Relaxed structures from a DFT study of interstitial H at the Σ3 (111)[1-10] symmetric tilt grain boundary in diamond-cubic Si

They can include metastable forms and reference structures, such as a clean host or a free molecule. Learned potentials proposed many of the starting structures, and made any amorphous part.

A periodic cell (HSi216, charge +1), relaxed in r2SCAN:
217
Lattice="16.3327 0 0 0 16.3327 0 0 0 16.3327" pbc="T T T"
Si 9.543 1.328 1.319
Si 14.98 1.358 1.349
Si 6.803 4.097 1.345
Si 12.285 4.07 1.319
Si 9.516 6.81 1.345
Si 12.255 14.966 1.349
Si 4.08 1.365 1.357
Si 1.359 4.088 1.354
Si 4.079 6.812 1.354
Si 14.972 6.81 1.356
Si 1.358 9.532 1.355
Si 6.801 9.534 1.354
Si 12.247 9.533 1.357
Si 4.08 12.254 1.355
Si 9.525 12.254 1.354
Si 14.972 12.251 1.354
Si 1.362 14.974 1.354
Si 6.803 14.974 1.356
Si 0.003 0 2.716
Si 5.439 0.003 2.716
Si 2.716 2.724 2.715
Si 8.14 2.664 2.655
Si 13.626 2.72 2.711
Si 0 5.449 2.715
Si 5.43 5.44 2.717
Si 10.948 5.472 2.655
Si 2.717 8.171 2.717
Si 8.173 8.182 2.717
Si 13.61 8.174 2.716
Si -0.002 10.892 2.717
Si 5.441 10.896 2.717
Si 10.889 10.897 2.715
Si 2.721 13.614 2.717
Si 8.164 13.613 2.715
Si 13.613 13.609 2.716
Si 10.893 16.32 2.711
Si 9.759 3.853 3.845
Si 12.285 1.328 4.061
Si 1.359 1.363 4.079
Si 6.803 1.354 4.088
Si 4.068 4.089 4.08
Si 14.977 4.085 4.076
Si 1.356 6.812 4.079
Si 12.258 6.81 4.088
Si 6.74 6.872 4.055
Si 9.524 9.545 4.08
Si 14.97 9.533 4.079
Si 4.06 9.553 4.075
Si 1.356 12.257 4.077
Si 6.8 12.257 4.079
Si 12.249 12.254 4.079
Si 4.079 14.975 4.079
Si 9.528 14.969 4.076
Si 14.98 14.966 4.074
H 8.843 4.769 4.758
Si 2.719 0.003 5.439
Si 0 2.724 5.44
Si 5.43 2.726 5.431
Si 13.621 5.448 5.439
Si 2.712 5.452 5.443
Si 10.886 8.182 5.431
Si 16.33 8.173 5.44
Si 2.709 10.904 5.445
Si 8.161 10.901 5.443
Si 13.609 10.894 5.439
Si 0 13.612 5.441
Si 5.439 13.615 5.44
Si 10.888 13.613 5.44
Si 8.165 16.324 5.439
Si 13.629 16.317 5.444
Si 10.948 2.665 5.464
Si 5.404 8.209 5.458
Si 7.929 5.684 5.675
Si 4.079 1.363 6.803
Si 9.516 1.354 6.801
Si 14.972 1.365 6.801
Si 1.356 4.087 6.803
Si 12.258 4.097 6.801
Si 4.063 6.817 6.808
Si 14.973 6.813 6.804
Si 1.353 9.537 6.803
Si 6.796 9.55 6.808
Si 12.25 9.534 6.803
Si 4.076 12.26 6.803
Si 9.525 12.257 6.803
Si 14.968 12.255 6.802
Si 1.357 14.977 6.802
Si 6.8 14.972 6.804
Si 12.247 14.974 6.801
Si 6.74 4.064 6.863
Si 9.549 6.872 6.863
Si 5.441 0.004 8.162
Si 10.888 0.003 8.165
Si 16.33 0.004 8.163
Si 2.717 2.727 8.162
Si 8.173 2.726 8.173
Si 13.61 2.725 8.165
Si 10.886 5.44 8.173
Si 16.33 5.449 8.164
Si 5.404 5.467 8.2
Si 2.709 8.179 8.17
Si 8.146 8.209 8.2
Si 13.609 8.171 8.162
Si 5.434 10.904 8.17
Si 10.886 10.896 8.162
Si 16.326 10.896 8.165
Si 2.717 13.619 8.165
Si 8.164 13.615 8.164
Si 13.608 13.615 8.163
Si 1.358 1.364 9.523
Si 6.801 1.363 9.525
Si 12.247 1.366 9.524
Si 4.06 4.084 9.544
Si 9.524 4.089 9.536
Si 14.97 4.088 9.524
Si 1.353 6.812 9.528
Si 6.796 6.817 9.54
Si 12.25 6.812 9.525
Si 4.077 9.536 9.527
Si 14.967 9.534 9.525
Si 9.529 9.553 9.544
Si 1.357 12.256 9.524
Si 6.801 12.26 9.528
Si 12.248 12.254 9.523
Si 4.079 14.978 9.525
Si 9.524 14.975 9.524
Si 14.97 14.976 9.523
Si 2.719 0.005 10.885
Si 8.164 0.003 10.885
Si 13.61 0.003 10.882
Si -0.002 2.726 10.883
Si 5.441 2.727 10.887
Si 10.889 2.724 10.888
Si 13.609 5.448 10.885
Si 2.709 5.454 10.895
Si 8.161 5.452 10.892
Si 5.434 8.179 10.895
Si 10.886 8.171 10.887
Si 16.326 8.174 10.887
Si 2.716 10.896 10.887
Si 8.159 10.904 10.895
Si 13.607 10.894 10.885
Si 5.439 13.619 10.887
Si 10.887 13.614 10.883
Si 16.33 13.616 10.885
Si 4.08 1.364 12.245
Si 9.525 1.363 12.245
Si 14.972 1.363 12.242
Si 1.356 4.086 12.248
Si 6.8 4.088 12.248
Si 12.249 4.088 12.245
Si 9.525 6.812 12.248
Si 14.968 6.811 12.246
Si 1.357 9.533 12.247
Si 12.248 9.532 12.245
Si 4.079 12.256 12.247
Si 9.527 12.257 12.248
Si 14.97 12.254 12.245
Si 1.359 14.976 12.245
Si 6.802 14.977 12.246
Si 12.25 14.974 12.242
Si 4.076 6.812 12.251
Si 6.801 9.537 12.251
Si -0.001 0.003 13.605
Si 5.44 0.004 13.606
Si 10.888 0 13.6
Si 2.72 2.726 13.605
Si 8.163 2.724 13.604
Si 13.613 2.725 13.6
Si 5.439 5.449 13.607
Si 10.888 5.449 13.604
Si 0 5.451 13.603
Si 2.717 8.174 13.61
Si 8.164 8.173 13.606
Si 13.608 8.172 13.606
Si 5.439 10.896 13.61
Si 10.887 10.892 13.605
Si 16.33 10.894 13.607
Si 2.719 13.616 13.607
Si 8.162 13.612 13.603
Si 13.609 13.614 13.605
Si 1.362 1.363 14.964
Si 6.803 1.365 14.965
Si 12.255 1.358 14.957
Si 4.079 4.088 14.966
Si 9.528 4.085 14.96
Si 14.98 4.083 14.956
Si 1.357 6.811 14.968
Si 6.8 6.813 14.963
Si 12.247 6.81 14.965
Si 4.079 9.534 14.969
Si 9.524 9.533 14.966
Si 14.97 9.531 14.967
Si 1.359 12.254 14.967
Si 6.802 12.255 14.968
Si 12.25 12.251 14.964
Si 4.081 14.976 14.967
Si 9.53 14.965 14.956
Si 14.972 14.973 14.964
Si 2.721 0.003 16.327
Si 13.612 0.001 16.324
Si 0.003 2.725 16.324
Si 5.439 2.725 16.327
Si 10.893 2.72 16.311
Si 2.719 5.448 16.327
Si 8.165 5.448 16.315
Si 13.629 5.453 16.308
Si 5.441 8.171 16.327
Si 10.888 8.174 16.327
Si 16.33 8.172 16.328
Si 2.719 10.894 16.329
Si 8.164 10.894 16.327
Si 13.61 10.891 16.327
Si -0.001 13.614 16.327
Si 5.44 13.615 16.328
Si 10.888 13.609 16.324
Si 8.16 16.317 16.308

A periodic cell (HSi216, charge +1), relaxed in r2SCAN:
217
Lattice="16.3327 0 0 0 16.3327 0 0 0 16.3327" pbc="T T T"
Si 10.885 2.719 0.007
Si 8.174 5.442 -0.001
Si 13.62 5.454 -0.001
Si 2.732 10.884 -0.001
Si 0.008 13.596 0.007
Si 2.743 16.331 0
H 14.309 0.673 0.672
Si 4.099 1.36 1.362
Si 9.523 1.357 1.358
Si 1.408 4.118 1.377
Si 6.814 4.082 1.36
Si 12.257 4.091 1.35
Si 4.103 6.813 1.364
Si 9.534 6.803 1.359
Si 14.983 6.81 1.362
Si 1.372 9.524 1.36
Si 6.811 9.521 1.361
Si 12.256 9.521 1.36
Si 4.092 12.245 1.359
Si 9.515 12.226 1.363
Si 14.979 12.233 1.358
Si 12.196 14.906 1.383
Si 1.38 14.968 1.35
Si 6.811 14.966 1.36
Si 15.214 1.592 1.593
Si 10.885 0.006 2.721
Si 2.748 2.725 2.727
Si 8.171 2.722 2.723
Si 5.458 5.446 2.723
Si 10.894 5.443 2.722
Si 0.015 5.458 2.727
Si 2.735 8.169 2.722
Si 8.176 8.164 2.721
Si 13.619 8.165 2.723
Si 0.011 10.881 2.723
Si 5.454 10.886 2.721
Si 10.897 10.883 2.721
Si 2.732 13.604 2.722
Si 8.172 13.607 2.721
Si 13.628 13.596 2.721
Si 5.455 16.329 2.723
Si 13.595 2.78 2.782
Si 0.071 16.306 2.783
Si 12.257 1.349 4.093
Si 1.408 1.376 4.12
Si 6.814 1.358 4.084
Si 4.102 4.088 4.089
Si 9.535 4.08 4.082
Si 14.998 4.117 4.119
Si 1.377 6.813 4.089
Si 6.817 6.805 4.084
Si 12.258 6.804 4.082
Si 4.094 9.528 4.084
Si 9.536 9.524 4.083
Si 14.98 9.524 4.084
Si 1.369 12.245 4.082
Si 6.814 12.246 4.083
Si 12.256 12.244 4.085
Si 4.094 14.968 4.082
Si 9.534 14.967 4.084
Si 14.971 14.968 4.093
Si 5.458 2.721 5.447
Si 10.894 2.72 5.444
Si 2.734 5.445 5.446
Si 8.176 5.443 5.444
Si 0.01 8.169 5.447
Si 5.454 8.165 5.444
Si 10.896 8.163 5.442
Si 2.732 10.887 5.444
Si 8.174 10.884 5.442
Si 13.62 10.884 5.444
Si 0.01 13.604 5.444
Si 5.453 13.606 5.443
Si 10.897 13.607 5.444
Si 8.174 16.33 5.444
Si 0.015 2.725 5.46
Si 13.615 5.461 5.463
Si 2.751 16.325 5.464
Si 13.62 16.33 5.456
Si 4.103 1.363 6.815
Si 9.534 1.357 6.805
Si 14.983 1.36 6.811
Si 1.377 4.088 6.814
Si 6.817 4.082 6.806
Si 12.258 4.08 6.806
Si 4.094 6.805 6.807
Si 9.536 6.803 6.804
Si 14.985 6.812 6.814
Si 1.372 9.528 6.806
Si 6.814 9.524 6.804
Si 12.257 9.523 6.803
Si 4.092 12.247 6.804
Si 9.534 12.245 6.802
Si 14.98 12.245 6.804
Si 1.37 14.968 6.806
Si 6.813 14.968 6.803
Si 12.255 14.966 6.808
Si 2.735 2.721 8.171
Si 8.176 2.72 8.166
Si 13.619 2.721 8.167
Si 0.01 5.446 8.17
Si 5.454 5.442 8.166
Si 10.896 5.441 8.165
Si 2.732 8.165 8.166
Si 8.174 8.162 8.164
Si 13.617 8.165 8.167
Si 0.009 10.886 8.166
Si 5.452 10.884 8.164
Si 10.894 10.882 8.161
Si 2.731 13.606 8.165
Si 8.172 13.605 8.161
Si 13.619 13.605 8.164
Si 0.011 16.329 8.167
Si 5.455 16.328 8.168
Si 10.894 16.329 8.165
Si 1.372 1.358 9.526
Si 6.811 1.359 9.523
Si 12.256 1.358 9.523
Si 4.094 4.082 9.529
Si 9.536 4.081 9.526
Si 14.98 4.082 9.526
Si 1.372 6.805 9.529
Si 6.814 6.803 9.526
Si 12.257 6.801 9.525
Si 4.092 9.524 9.526
Si 9.534 9.523 9.524
Si 14.982 9.521 9.522
Si 1.371 12.246 9.526
Si 6.812 12.245 9.524
Si 12.256 12.241 9.52
Si 4.09 14.968 9.525
Si 9.531 14.966 9.52
Si 14.98 14.966 9.523
Si 0.011 2.721 10.883
Si 5.454 2.72 10.888
Si 10.897 2.719 10.884
Si 2.732 5.442 10.889
Si 8.174 5.44 10.886
Si 13.62 5.442 10.886
Si 0.009 8.164 10.888
Si 5.452 8.163 10.886
Si 10.894 8.159 10.884
Si 2.73 10.884 10.886
Si 8.172 10.882 10.884
Si 13.614 10.874 10.875
Si 0.009 13.607 10.884
Si 5.449 13.605 10.884
Si 10.889 13.6 10.876
Si 2.732 16.33 10.886
Si 8.164 16.324 10.876
Si 13.616 16.326 10.879
Si 4.092 1.357 12.247
Si 9.515 1.362 12.227
Si 14.979 1.356 12.235
Si 1.369 4.08 12.247
Si 6.814 4.081 12.248
Si 12.256 4.083 12.246
Si 4.092 6.803 12.248
Si 9.534 6.8 12.246
Si 14.98 6.803 12.247
Si 1.371 9.524 12.248
Si 6.812 9.523 12.247
Si 12.256 9.518 12.243
Si 4.09 12.245 12.246
Si 9.532 12.242 12.244
Si 14.984 12.225 12.226
Si 1.372 14.967 12.246
Si 6.808 14.966 12.243
Si 12.251 14.961 12.23
Si 0.008 0.006 13.598
Si 2.732 2.72 13.606
Si 8.172 2.719 13.609
Si 13.628 2.719 13.598
Si 0.01 5.443 13.606
Si 5.453 5.441 13.608
Si 10.897 5.442 13.609
Si 2.731 8.163 13.607
Si 8.172 8.159 13.606
Si 13.619 8.163 13.607
Si 0.009 10.883 13.608
Si 5.449 10.882 13.606
Si 10.889 10.874 13.601
Si 2.731 13.607 13.609
Si 8.164 13.6 13.601
Si 13.601 13.568 13.57
Si 5.452 16.329 13.607
Si 10.859 16.311 13.571
Si 12.196 1.381 14.908
Si 15.003 14.905 14.907
Si 1.38 1.349 14.97
Si 6.811 1.358 14.968
Si 4.094 4.08 14.97
Si 9.534 4.083 14.968
Si 14.971 4.091 14.97
Si 1.37 6.804 14.97
Si 6.813 6.801 14.969
Si 12.255 6.806 14.967
Si 4.09 9.523 14.969
Si 9.531 9.518 14.968
Si 14.98 9.521 14.968
Si 1.372 12.245 14.968
Si 6.808 12.242 14.968
Si 12.251 12.229 14.963
Si 4.095 14.966 14.967
Si 9.518 14.962 14.963
Si 13.385 16.095 16.096
Si 5.455 2.721 16.331
Si 0.071 2.782 16.308
Si 2.751 5.462 16.327
Si 0.011 8.165 16.331
Si 5.456 8.166 16.329
Si 10.894 8.163 16.331
Si 8.164 10.874 16.326
Si 13.616 10.877 16.328
Si 5.452 13.605 16.331
Si 10.859 13.57 16.313
Si 8.167 16.327 16.328

A periodic cell (HSi216, charge +1), relaxed in r2SCAN:
217
Lattice="16.3327 0 0 0 16.3327 0 0 0 16.3327" pbc="T T T"
Si 2.688 0.047 0.006
Si 8.128 0.042 -0.002
Si 13.58 0.049 0.007
Si 10.854 2.769 0.001
Si 16.303 2.772 0.008
Si 2.692 5.495 0.01
Si 8.135 5.494 0.007
Si 13.582 5.497 0.005
Si 5.412 8.216 0.008
Si 10.858 8.217 0.008
Si 16.303 8.218 0.011
Si 2.691 10.938 0.008
Si 8.133 10.935 0.006
Si 13.58 10.939 0.01
Si 5.41 13.657 0.006
Si 16.301 13.66 0.008
Si 6.753 4.137 1.349
Si 12.222 15.001 1.349
Si 4.046 1.409 1.365
Si 9.49 1.404 1.353
Si 14.943 1.409 1.368
Si 1.331 4.132 1.369
Si 12.217 4.132 1.357
Si 4.052 6.856 1.37
Si 9.494 6.858 1.368
Si 14.941 6.855 1.369
Si 1.331 9.578 1.371
Si 6.773 9.575 1.369
Si 12.218 9.578 1.369
Si 4.051 12.298 1.369
Si 9.494 12.294 1.365
Si 14.942 12.299 1.37
Si 1.328 15.02 1.369
Si 6.77 15.017 1.366
Si 5.402 0.042 2.723
Si 10.839 0.012 2.693
Si 16.302 0.049 2.731
Si 2.691 2.771 2.729
Si 8.097 2.754 2.693
Si 13.58 2.781 2.72
Si 5.41 5.494 2.731
Si 10.866 5.494 2.72
Si 16.303 5.496 2.728
Si 2.691 8.216 2.73
Si 8.135 8.217 2.731
Si 13.581 8.218 2.728
Si 5.41 10.935 2.729
Si 10.857 10.938 2.729
Si 16.302 10.938 2.73
Si 8.128 13.65 2.724
Si 2.687 13.657 2.728
Si 13.58 13.658 2.731
Si 12.242 1.348 4.03
Si 9.434 4.156 4.03
Si 1.334 1.408 4.09
Si 6.756 1.404 4.086
Si 4.049 4.133 4.09
Si 14.952 4.124 4.092
Si 1.332 6.855 4.092
Si 6.772 6.858 4.09
Si 12.21 6.866 4.092
Si 4.051 9.576 4.091
Si 9.494 9.581 4.09
Si 14.941 9.58 4.092
Si 1.329 12.298 4.092
Si 6.769 12.293 4.09
Si 12.219 12.297 4.09
Si 4.046 15.017 4.09
Si 9.49 15.004 4.086
Si 14.943 15.019 4.09
Si 10.623 2.537 5.219
Si 8.098 0.012 5.436
Si 13.642 5.557 5.43
Si 16.323 8.237 5.449
Si 5.403 13.65 5.448
Si 2.691 0.047 5.453
Si 13.58 0.038 5.462
Si 5.405 2.769 5.451
Si 16.314 2.773 5.454
Si 2.693 5.496 5.453
Si 8.124 5.494 5.462
Si 5.412 8.217 5.454
Si 10.858 8.229 5.454
Si 2.694 10.941 5.452
Si 8.133 10.938 5.453
Si 13.582 10.941 5.453
Si 10.854 13.653 5.45
Si 16.303 13.659 5.454
H 11.54 3.454 6.131
Si 9.434 1.349 6.839
Si 4.049 1.408 6.815
Si 14.952 1.41 6.805
Si 1.337 4.136 6.817
Si 6.761 4.132 6.813
Si 4.052 6.857 6.815
Si 9.496 6.866 6.805
Si 14.979 6.893 6.832
Si 1.341 9.588 6.82
Si 6.773 9.578 6.814
Si 12.221 9.585 6.817
Si 4.05 12.297 6.816
Si 9.494 12.297 6.815
Si 14.943 12.299 6.815
Si 1.331 15.02 6.814
Si 6.754 15.001 6.819
Si 12.217 15.008 6.813
Si 12.453 4.367 7.049
Si 5.41 0.049 8.176
Si 10.866 0.038 8.176
Si 16.303 0.047 8.177
Si 13.642 2.748 8.238
Si 2.693 2.771 8.178
Si 8.124 2.781 8.176
Si 5.409 5.497 8.178
Si 16.319 5.501 8.182
Si 10.834 5.556 8.238
Si 2.697 8.221 8.178
Si 8.132 8.218 8.177
Si 13.586 8.234 8.182
Si 5.414 10.939 8.176
Si 10.857 10.941 8.178
Si 16.306 10.944 8.178
Si 2.692 13.661 8.176
Si 8.135 13.658 8.176
Si 13.582 13.656 8.178
Si 1.332 1.41 9.537
Si 6.772 1.409 9.54
Si 12.209 1.41 9.548
Si 4.052 4.133 9.539
Si 9.496 4.124 9.548
Si 1.341 6.862 9.544
Si 6.773 6.855 9.537
Si 4.056 9.58 9.539
Si 9.496 9.58 9.537
Si 14.948 9.588 9.544
Si 1.333 12.303 9.539
Si 6.774 12.299 9.538
Si 12.219 12.299 9.539
Si 4.052 15.021 9.538
Si 9.494 15.019 9.539
Si 14.941 15.02 9.537
Si 14.978 4.151 9.574
Si 12.236 6.893 9.574
Si 2.691 0.048 10.898
Si 8.135 0.049 10.898
Si 13.581 0.047 10.899
Si 5.412 2.772 10.899
Si 10.858 2.773 10.911
Si 16.322 2.768 10.918
Si 2.697 5.496 10.902
Si 8.133 5.496 10.899
Si 13.586 5.5 10.915
Si 5.415 8.218 10.899
Si 10.853 8.237 10.918
Si 16.305 8.22 10.902
Si 2.692 10.94 10.899
Si 8.134 10.938 10.898
Si 13.582 10.944 10.902
Si 5.412 13.66 10.897
Si 10.858 13.659 10.899
Si 16.303 13.662 10.899
Si 4.051 1.41 12.258
Si 9.494 1.408 12.262
Si 14.941 1.41 12.261
Si 1.341 4.138 12.27
Si 6.773 4.132 12.259
Si 12.221 4.136 12.266
Si 4.056 6.858 12.261
Si 9.496 6.855 12.261
Si 14.948 6.863 12.269
Si 1.333 9.58 12.262
Si 6.775 9.578 12.259
Si 12.223 9.588 12.27
Si 4.053 12.3 12.259
Si 9.496 12.298 12.258
Si 14.943 12.303 12.261
Si 1.331 15.022 12.259
Si 6.772 15.02 12.257
Si 12.218 15.02 12.259
Si 5.41 0.047 13.616
Si 10.857 0.047 13.619
Si 16.302 0.048 13.62
Si 2.694 2.77 13.623
Si 8.133 2.771 13.619
Si 13.582 2.771 13.622
Si 5.414 5.495 13.621
Si 10.857 5.496 13.622
Si 16.306 5.496 13.626
Si 2.692 8.217 13.621
Si 8.134 8.216 13.62
Si 13.582 8.221 13.626
Si 5.412 10.938 13.619
Si 10.856 10.941 13.623
Si 16.303 10.94 13.621
Si 2.691 13.66 13.619
Si 8.133 13.657 13.616
Si 13.58 13.661 13.621
Si 1.329 1.41 14.98
Si 6.769 1.409 14.975
Si 12.219 1.408 14.978
Si 4.049 4.135 14.978
Si 9.494 4.133 14.978
Si 14.943 4.133 14.981
Si 1.333 6.858 14.984
Si 6.774 6.856 14.981
Si 12.219 6.857 14.981
Si 4.053 9.578 14.981
Si 9.496 9.576 14.98
Si 14.943 9.58 14.984
Si 1.331 12.3 14.981
Si 6.773 12.298 14.979
Si 12.22 12.296 14.978
Si 4.051 15.02 14.979
Si 9.494 15.017 14.975
Si 14.942 15.021 14.981
Si 5.402 2.767 16.331
Si 10.852 13.65 16.331

A periodic cell (HSi180, charge +1), relaxed in r2SCAN:
181
Lattice="11.549 0 0 5.7745 10.0017 0 0 0 31.4711" pbc="T T T"
Si 3.859 1.116 1.175
Si 7.706 1.118 1.175
Si 11.555 1.116 1.177
Si 5.793 4.457 1.167
Si 9.633 4.452 1.174
Si 13.481 4.453 1.175
Si 7.709 7.786 1.174
Si 11.557 7.785 1.176
Si 15.406 7.784 1.175
Si 3.868 3.346 1.939
Si 1.932 0.006 1.962
Si 5.783 0.005 1.963
Si 9.63 0.005 1.961
Si 7.711 3.34 1.962
Si 11.557 3.339 1.961
Si 5.784 6.677 1.962
Si 9.633 6.674 1.963
Si 13.481 6.674 1.963
Si 5.784 0.005 4.317
Si 9.623 0 4.315
Si 7.714 3.344 4.317
Si 3.896 3.362 4.287
Si 11.551 3.351 4.318
Si 5.789 6.677 4.317
Si 9.63 6.673 4.317
Si 13.481 6.675 4.316
Si 7.714 9.997 4.318
Si 1.959 2.244 5.023
Si 5.794 2.226 5.101
Si 9.635 2.219 5.098
Si 3.861 5.574 5.101
Si 7.709 5.564 5.111
Si 11.557 5.569 5.104
Si 5.776 8.903 5.099
Si 9.638 8.893 5.104
Si 13.476 8.893 5.109
Si 2.25 2.411 7.332
Si 5.801 2.24 7.459
Si 9.555 2.247 7.453
Si 3.874 5.568 7.459
Si 7.707 5.563 7.467
Si 11.541 5.56 7.457
Si 5.756 8.817 7.454
Si 9.621 8.885 7.457
Si 13.461 8.884 7.464
H 0.974 1.648 7.868
Si 3.923 1.091 8.28
Si 7.677 1.096 8.275
Si 5.787 4.453 8.269
Si 9.626 4.454 8.276
Si 13.488 4.518 8.28
Si 7.706 7.779 8.276
Si 11.54 7.776 8.267
Si 15.371 7.765 8.275
Si 11.224 0.924 8.401
Si 3.839 1.117 10.635
Si 7.681 1.11 10.633
Si 5.772 4.445 10.625
Si 9.611 4.445 10.629
Si 13.472 4.434 10.636
Si 7.692 7.769 10.629
Si 11.539 7.774 10.624
Si 15.387 7.765 10.632
Si 11.515 1.093 10.71
Si 3.851 3.336 11.418
Si 7.69 3.331 11.417
Si 11.534 3.341 11.416
Si 5.767 6.663 11.417
Si 9.618 6.665 11.417
Si 13.459 6.661 11.417
Si 7.697 9.987 11.415
Si 11.535 9.994 11.417
Si 15.354 9.977 11.447
Si 3.844 3.332 13.773
Si 7.691 3.331 13.771
Si 11.541 3.33 13.772
Si 5.767 6.664 13.771
Si 9.616 6.664 13.771
Si 13.464 6.661 13.772
Si 7.692 9.999 13.771
Si 11.538 9.998 13.772
Si 15.379 9.991 13.795
Si 1.919 2.22 14.556
Si 5.768 2.219 14.559
Si 9.615 2.22 14.559
Si 3.842 5.554 14.559
Si 7.692 5.553 14.558
Si 11.54 5.552 14.559
Si 5.767 8.885 14.558
Si 9.615 8.886 14.559
Si 13.455 8.88 14.568
Si 1.92 2.22 16.932
Si 5.769 2.22 16.934
Si 9.619 2.221 16.934
Si 3.844 5.555 16.934
Si 7.694 5.554 16.933
Si 11.543 5.553 16.934
Si 5.77 8.888 16.934
Si 9.617 8.888 16.934
Si 13.464 8.886 16.94
Si 3.845 3.332 17.718
Si 7.694 3.332 17.719
Si 11.544 3.331 17.719
Si 5.769 6.666 17.719
Si 9.618 6.665 17.719
Si 13.468 6.663 17.722
Si 7.694 10 17.719
Si 11.541 10 17.722
Si 15.392 9.999 17.718
Si 1.922 0 20.074
Si 5.771 -0.001 20.075
Si 9.621 -0.001 20.073
Si 3.847 3.333 20.073
Si 7.697 3.333 20.074
Si 11.547 3.333 20.073
Si 5.772 6.667 20.074
Si 9.621 6.667 20.074
Si 13.471 6.666 20.075
Si 3.847 1.111 20.856
Si 7.697 1.111 20.855
Si 11.546 1.111 20.855
Si 5.772 4.445 20.855
Si 9.622 4.445 20.855
Si 13.472 4.444 20.856
Si 7.697 7.779 20.855
Si 11.546 7.778 20.856
Si 15.396 7.778 20.855
Si 3.85 1.113 23.212
Si 7.7 1.112 23.211
Si 11.55 1.113 23.211
Si 5.775 4.446 23.211
Si 9.625 4.446 23.211
Si 13.474 4.446 23.212
Si 7.7 7.78 23.211
Si 11.549 7.78 23.212
Si 15.399 7.78 23.211
Si 1.925 2.224 23.994
Si 5.775 2.224 23.994
Si 9.625 2.224 23.993
Si 3.85 5.558 23.994
Si 7.7 5.558 23.993
Si 11.55 5.558 23.994
Si 5.775 8.892 23.993
Si 9.625 8.892 23.994
Si 13.475 8.892 23.994
Si 5.778 2.226 26.35
Si 9.628 2.225 26.349
Si 3.853 5.56 26.35
Si 7.703 5.56 26.349
Si 11.553 5.559 26.35
Si 5.778 8.894 26.349
Si 9.627 8.894 26.35
Si 13.477 8.893 26.35
Si 1.929 2.226 26.35
Si 1.928 0.003 27.131
Si 5.778 0.003 27.131
Si 9.628 0.003 27.131
Si 3.854 3.337 27.132
Si 7.704 3.337 27.13
Si 11.553 3.337 27.131
Si 5.779 6.672 27.13
Si 9.628 6.671 27.131
Si 13.477 6.671 27.131
Si 1.931 0.005 29.486
Si 5.781 0.004 29.486
Si 9.63 0.004 29.486
Si 3.857 3.339 29.487
Si 7.708 3.338 29.483
Si 11.555 3.338 29.485
Si 5.781 6.675 29.483
Si 9.631 6.673 29.485
Si 13.48 6.673 29.485
Si 3.856 1.115 30.271
Si 7.705 1.116 30.271
Si 11.555 1.116 30.273
Si 5.785 4.452 30.265
Si 9.632 4.45 30.27
Si 13.48 4.45 30.27
Si 7.706 7.785 30.27
Si 11.555 7.784 30.272
Si 15.405 7.784 30.271
